Within optB88-vdW, a sodium-for-tin substitution in Ti3Sn [Pm-3m, No. 221] (1 in 8) (remark: doubtful: it includes the strain energy of another functional's geometry) is found to have an energy of substitution of 3.24 eV. Within HSE06, a bromine-for-tellurium substitution in La2AsTe [R3m, No. 160] (1 in 13) (remark: doubtful: it includes the strain energy of another functional's geometry) is found to have an energy of substitution of 0.12 eV. Within PBEsol, a chlorine-for-bromine substitution in a sheet of Sr2SeBr2 (1 in 14) is found to have an energy of substitution of -0.38 eV. Ge substituting for Tl in Li2AgTlCl6 [R3] (1 in 4) was studied in HSE06, where its energy of substitution equals 0.38 eV. A tungsten-for-molybdenum substitution in TiMoAlN [P63mc, No. 186] (1 in 8) was studied in PET-OMAD-S (machine-learned potential), where its energy of substitution equals 0.42 eV. A mercury-for-gallium substitution (next to 4 As) in Ga3Al3P4As2 [P-4m2, No. 115] (1 in 12) was studied in LDA (remark: doubtful: it includes the strain energy of another functional's geometry), where its energy of substitution equals 1.55 eV. Mg substituting for In (6-fold site) in Pt2In3 [P-3m1] (1 in 18) was studied in HSE06 (remark: doubtful), where its energy of substitution equals -0.71 eV. Within MACE-MPA-0+D3(BJ) (machine-learned potential), a lead-for-antimony substitution in Cs3SbTe3 [R3m, No. 160] (1 in 4) is found to have an energy of substitution of 0.15 eV. Within PBEsol, Hf substituting for U (site 1 of 3) in U3O8 [Cmcm] (1 in 12) is found to have an energy of substitution of -0.19 eV. Co substituting for Fe in FeIr2Pt [I-4m2] (1 in 8) was studied in r2SCAN, where its energy of substitution equals 0.46 eV. Within SevenNet-l3i5 (machine-learned potential), Lu substituting for Sr in double perovskite Sr2AlTaO6 [Fm-3m] (1 in 8) is found to have an energy of substitution of 0.26 eV. Within r²SCAN+rVV10, Hg substituting for Cd in Cd2MnSbO6 [C2/m] (1 in 8) (remark: not the ground state) is found to have an energy of substitution of 2.04 eV. A tellurium-for-sulfur substitution (site 1 of 2) in Zn3S2Se [P63mc, No. 186] (1 in 16) was studied in HSE06 (remark: doubtful: it includes the strain energy of another functional's geometry), where its energy of substitution equals 1.02 eV. Li substituting for Ti in B2 TiCo [Pm-3m] (1 in 16) was studied in r²SCAN+rVV10, where its energy of substitution equals 1.31 eV. Within BEEF-vdW, Ca substituting for La in Mg10LaPd2 [Fmmm] (1 in 4) (remark: doubtful: it includes the strain energy of another functional's geometry) is found to have an energy of substitution of 0.40 eV. A copper-for-palladium substitution in PdAu3Ag5Sn3 [P3m1, No. 156] (1 in 4) was studied in r2SCAN, where its energy of substitution equals 0.88 eV. Bi substituting for Te (site 5 of 5) in Be3Zn3SeTe5 [P3m1] (1 in 15) was studied in r2SCAN, where its energy of substitution equals 1.99 eV. Within MACE-MPA-0 (machine-learned potential), a cobalt-for-nickel substitution in HfNi2As2 [P-3m1, No. 164] (1 in 12) is found to have an energy of substitution of 0.23 eV. A nitrogen-for-sulfur substitution (site 2 of 3) in a sheet of Sn2S3Te (1 in 18) was studied in PET-OMat-S (machine-learned potential), where its energy of substitution equals 1.87 eV. Within OFR2, a niobium-for-hafnium substitution in hafnium trisulphide [P21/m, No. 11] (1 in 12) (remark: doubtful: it includes the strain energy of another functional's geometry) is found to have an energy of substitution of 1.87 eV. Within PBEsol, Al substituting for In in UIn3 [Pm-3m] (1 in 24) is found to have an energy of substitution of 0.11 eV. A rhenium-for-silicon substitution in cubic monocalcium silicate perovskite (1 in 8) was studied in r2SCAN, where its energy of substitution equals 5.46 eV. Within HSE06, Mg substituting for Co in Co3Si [P63/mmc] (1 in 18) is found to have an energy of substitution of 0.15 eV. Within r²SCAN+rVV10, an aluminum-for-platinum substitution (next to 6 Se) in a sheet of Pt2SSe3 (1 in 12) (remark: doubtful: it includes the strain energy of another functional's geometry) is found to have an energy of substitution of -0.67 eV. A silver-for-iridium substitution (site 1 of 3) in Ir5Al [Cmmm, No. 65] (1 in 30) was studied in optB88-vdW (remark: doubtful: it includes the strain energy of another functional's geometry), where its energy of substitution equals 1.28 eV. Within HSE06, a germanium-for-arsenic substitution (9-fold site) in HfMoAs [P31m, No. 157] (1 in 9) (remark: doubtful: it includes the strain energy of another functional's geometry) is found to have an energy of substitution of 0.83 eV. Within PET-OMat-S (machine-learned potential), Te substituting for S in stannite Cu2ZnSiS4 [I-42m] (1 in 16) is found to have an energy of substitution of 1.22 eV. Within PBEsol, a niobium-for-tantalum substitution (site 4 of 4) in a sheet of Ta4WSe10 (1 in 8) is found to have an energy of substitution of -0.15 eV. An iron-for-molybdenum substitution in molybdenum monophosphide [P3m1, No. 156] (1 in 18) was studied in PBEsol, where its energy of substitution equals 1.11 eV. Within r2SCAN, Pb substituting for Sb in RhSbSe [P213] (1 in 16) is found to have an energy of substitution of 1.20 eV. A lead-for-germanium substitution in Li2BaCd2Ge2 [R-3m, No. 166] (1 in 8) was studied in LDA (remark: doubtful: it includes the strain energy of another functional's geometry), where its energy of substitution equals 0.43 eV. Within PBEsol, a nickel-for-platinum substitution in Ba2PtZn2 [C2/m, No. 12] (1 in 6) is found to have an energy of substitution of 1.66 eV.